wurtzite AlN (P63mc), C on N's site next to Zr on Al's site, in its lowest form at each charge by HSE06 (remark: not checked against measurements) → (0/-1) charge transition level above the VBM at -1.5% hydrostatic volume change 5.498 eV, (0/-1) charge transition level above the VBM at +1.5% hydrostatic volume change 5.437 eV, (0/-1) charge transition level above the VBM at -2% biaxial strain in the (001) plane 5.742 eV, (0/-1) charge transition level above the VBM at +2% biaxial strain in the (001) plane 5.168 eV, Fermi level above E_V at which the stable charge state changes between 0 and -1, for the lowest-energy defect orientation at -1% strain under uniaxial stress along [100] 5.507 eV, Fermi level above E_V at which the stable charge state changes between 0 and -1, for the lowest-energy defect orientation at +1% strain under uniaxial stress along [100] 5.389 eV
polar orthorhombic HfO2 (#29), La_Hf–V_O pair, in its lowest form at each charge by HSE06 (remark: the supercell may bias an open shell's anisotropy; not checked against measurements) → (0/-1) charge transition level above the VBM at -1.5% hydrostatic volume change 4.636 eV, (0/-1) charge transition level above the VBM at +1.5% hydrostatic volume change 4.588 eV, (0/-1) charge transition level above the VBM at -2% biaxial strain in the (001) plane 4.663 eV, (0/-1) charge transition level above the VBM at +2% biaxial strain in the (001) plane 4.560 eV, ε(0/-1) − E_VBM under [100] uniaxial stress at -1% strain 4.590 eV, ε(0/-1) − E_VBM under [100] uniaxial stress at +1% strain 4.627 eV
α-Al2O3, Si_Al–Zn_Al pair, in its lowest form at each charge by HSE06 (remark: the supercell may bias an open shell's anisotropy; its two charges lie on unlike sites or axes; not checked against measurements) → (+1/0) charge transition level above the VBM at -1.5% hydrostatic volume change 0.571 eV, (+1/0) charge transition level above the VBM at +1.5% hydrostatic volume change 0.559 eV, (+1/0) charge transition level above the VBM at -2% biaxial strain in the (001) plane 0.540 eV, (+1/0) charge transition level above the VBM at +2% biaxial strain in the (001) plane 0.399 eV, Fermi level above E_V at which the stable charge state changes between +1 and 0, for the lowest-energy defect orientation at -1% strain under uniaxial stress along [100] 0.582 eV, Fermi level above E_V at which the stable charge state changes between +1 and 0, for the lowest-energy defect orientation at +1% strain under uniaxial stress along [100] 0.559 eV
C-type Sc2O3, Mg_Sc–Zr_Sc pair, in its lowest form at each charge by HSE06 (remark: the pair may not be bound; not checked against measurements) → (0/-2) charge transition level above the VBM at -1.5% hydrostatic volume change 5.472 eV, (0/-2) charge transition level above the VBM at +1.5% hydrostatic volume change 5.375 eV, ε(0/-2) − E_VBM at -2% (001) biaxial strain, lowest-energy orientation 5.431 eV, ε(0/-2) − E_VBM at +2% (001) biaxial strain, lowest-energy orientation 5.263 eV, Fermi level above E_V at which the stable charge state changes between 0 and -2, for the lowest-energy defect orientation at -1% strain under uniaxial stress along [110] 5.416 eV, Fermi level above E_V at which the stable charge state changes between 0 and -2, for the lowest-energy defect orientation at +1% strain under uniaxial stress along [110] 5.387 eV
quartz (SiO2) (#154), V_Si–H_i pair, in its lowest form at each charge by HSE06 (remark: the supercell may bias an open shell's anisotropy; depends on the cell's size; not checked against measurements) → (+1/0) charge transition level above the VBM at -1.5% hydrostatic volume change 2.438 eV, (+1/0) charge transition level above the VBM at +1.5% hydrostatic volume change 2.353 eV, (+1/0) charge transition level above the VBM at -2% biaxial strain in the (001) plane 2.437 eV, Fermi level above E_V at which the stable charge state changes between +1 and 0, for the lowest-energy defect orientation at -1% strain under uniaxial stress along [100] 2.400 eV, Fermi level above E_V at which the stable charge state changes between +1 and 0, for the lowest-energy defect orientation at +1% strain under uniaxial stress along [100] 2.358 eV